DFT results

Within LDA, half-Heusler TaFeSb ((001) biaxial strain, ε = -0.5%) is found to have a direction-averaged hole mass mh (harmonic mean) of 0.944 m₀.